Simulation summary

PBEsol run on Ag impurity at the Σ7 (21-30)[0001] symmetric tilt grain boundary in hexagonal close-packed Ru, area per solute atom of 0.61 nm² (remark: only its sign in r2SCAN was checked against measurements; the host has moments that may be an artifact) finished: free-surface minus interface segregation energy per solute atom (Rice-Wang, negative = embrittling), with the solute at its as-cleaved surface site = -0.48 eV
PBEsol run on Mn-for-Al substitution at the (211) twin boundary in θ-CuAl2, area per solute atom of 0.74 nm² (remark: not checked against measurements) finished: ΔW_sep per solute atom (Rice-Wang), solute at the most stable site of either fracture surface, negative for embrittlement = 0.29 eV
RPBE run on carbon interstitial impurity at the (011) twin interface in MnP-type NiSi, area per solute atom of 0.66 nm² (remark: not checked against measurements) finished: ΔW_sep per solute atom (Rice-Wang), solute at the most stable site of either fracture surface, negative for embrittlement = -1.08 eV
RPBE run on Al dopant at the fcc-Cu Σ7(111) twist GB, area per solute atom of 1.16 nm² (remark: only its sign in r2SCAN was checked against measurements) finished: ΔW_sep per solute atom (Rice-Wang), solute at the most stable site of either fracture surface, negative for embrittlement = 0.02 eV
PBEsol run on bcc Mo Σ13 (431)[-111] symmetric tilt grain boundary containing S, area per solute atom of 1.01 nm² (remark: only its sign in r2SCAN was checked against measurements) finished: ΔW_sep per solute atom (Rice-Wang), solute at the most stable site of either fracture surface, negative for embrittlement = -2.29 eV
r²SCAN run on Cl solute at the Σ9(114)[1-10] STGB in fcc Rh, area per solute atom of 1.23 nm² (remark: only its sign was checked against measurements; the host has moments that may be an artifact; the fracture surfaces are metastable) finished: ΔW_sep per solute atom (Rice-Wang), solute at the most stable site of either fracture surface, negative for embrittlement = -4.38 eV, solute-induced change in work of separation, with the solute at its most stable site on either fracture surface = -0.57 J/m^2
PBEsol run on copper at the coincidence-lattice interface of iridium (111) with the tantalum-terminated (0001) face of WC-type TaN, solute coverage 1 atom per 1.02 nm², 16:13 coincidence cell, 13.9° rotation, TaN strained 2.7% and 2.7% (remark: the same calculation in r2SCAN missed its lab check; an idealized interface, with no sites tried inside the TaN; the conductor would break within itself first) finished: ΔW_sep per solute atom (Rice-Wang), solute on the TaN fracture surface, negative for embrittlement = -0.37 eV
RPBE run on Mg substituting for Ru at the Σ5 (310)[001] symmetric tilt grain boundary in CsCl-type RuAl, one solute atom per 0.84 nm² (remark: not checked against measurements) finished: ΔW_sep per solute atom (Rice-Wang), solute at the most stable site of either fracture surface, negative for embrittlement = -1.12 eV
r²SCAN run on interstitial F at the tetragonal MoSi2(110)/N-terminated TiN(111) interface, solute coverage 1 atom per 0.71 nm², 4:9 coincidence cell, 0.1° rotation, TiN strained 0.9% and 0.6% (remark: this method missed its lab check; an idealized interface, with no sites tried inside the TiN; the fracture surfaces are metastable) finished: ΔW_sep per solute atom (Rice-Wang), solute on the TiN fracture surface, negative for embrittlement = -1.02 eV, solute-induced change in the work of separation per unit area, with the solute left on the TiN fracture surface = -0.23 J/m^2
RPBE run on Zn at the Ru(0001)/β-Si3N4(0001) coincidence interface, solute coverage 1 atom per 1.58 nm², 25:3 coincidence cell, 30° rotation, Si3N4 strained 2.6% and 2.6% (remark: the same calculation in r2SCAN missed its lab check; an idealized interface, with no sites tried inside the Si3N4) finished: Rice-Wang change in cleavage work per impurity atom (negative when embrittling), impurity left on the Ru side of the cleaved interface = -0.30 eV
r²SCAN run on sigma-9 (114)[1-10] symmetric tilt grain boundary in bcc W containing B, area per solute atom of 0.85 nm² (remark: only its sign was checked against measurements) finished: ΔW_sep per solute atom (Rice-Wang), solute at the most stable site of either fracture surface, negative for embrittlement = 0.38 eV, solute-induced change in work of separation, with the solute at its most stable site on either fracture surface = 0.07 J/m^2
PBEsol run on O at the Ir(111)/Ti(0001) coincidence interface, Γ = 1/1.02 atoms/nm², 16:13 interface supercell, twisted by 13.9°, Ti lattice strained 2.7% and 2.7% (remark: the same calculation in r2SCAN missed its lab check; an idealized interface, with no sites tried inside the Ti; the interface's composition is only metastable; a lower structure may exist; a lower, rearranged form isn't counted; the conductor would break within itself first) finished: Rice-Wang change in cleavage work per impurity atom (negative when embrittling), impurity left on the Ir side of the cleaved interface = 2.74 eV
r²SCAN run on B at the W(001)/TiN(001) coincidence interface, solute coverage 1 atom per 0.80 nm², 8:9 coincidence cell, 45° rotation, TiN strained -0.2% and -0.2% (remark: this method missed its lab check; an idealized interface, with no sites tried inside the TiN) finished: ΔW_sep per solute atom (Rice-Wang), solute on the TiN fracture surface, negative for embrittlement = 3.46 eV, solute-induced change in the work of separation per unit area, with the solute left on the TiN fracture surface = 0.69 J/m^2
PBEsol run on Sn replacing Si at the Σ11 (113)[1-10] STGB in fluorite-structure CoSi2, area per solute atom of 0.94 nm² (remark: not checked against measurements; the fracture surfaces are metastable) finished: free-surface minus interface segregation energy per solute atom (Rice-Wang, negative = embrittling), with the solute at its as-cleaved surface site = -0.52 eV